| Compound | Symmetry | Theory | Remark | Energy of mixing from SiO2 and GeO2 in the P6222 structure [meV/atom] |
|---|---|---|---|---|
| Si₂GeO₆ | C222, #21 | SevenNet-0+D3(BJ) (machine-learned potential) | doubtful: the cell and its end members may not have kept one structure | 5.098 |